Ag2Pd5Si3 (P21/m, monoclinic)
functional: r2SCAN meta-GGA
magnetic moment: 0.0 μ_B/atom